- tetragonal indium monophosphide (InP) (P4$_{2}$/mnm), (100) surface, film 7.2 angstroms in thickness: DFT (LDA) (remark: doubtful: it includes the strain energy of another functional's geometry) surface energy 0.55 J/m^2; vs experimental value: InP (F-43m): surface energy = 0.86 J/m² (single crystal, (110) face, indentation bend fracture)